Crystal	System	Method	Remark	log10 of the ratio of the uptake rate on Cu(111) to that on SiO₂ at 150 °C	log10 of the ratio of the uptake rate on Cu(111) to that on SiO₂ at 250 °C	log10 of the ratio of the uptake rate on Cu(111) to that on SiO₂ at 350 °C
pair of bare Cu(111) and, as its reference, amorphous SiO₂ with 4.1 OH/nm²	initial uptake of bis(N,N'-diisopropylacetamidinato)cobalt with no inhibitor, precursor at 10 Pa	transition-state theory on r2SCAN+rVV10 (no better than guessing on published processes)	this method missed its lab check on sticking probabilities; first steps on ideal surfaces, not a film's selectivity; one patch of a glass that a learned potential made; the slab has a lower form; this approach missed its lab check on selectivity; uptake on Cu(111) may be too high; uptake on SiO2 is rough	2.3	3.1	4.3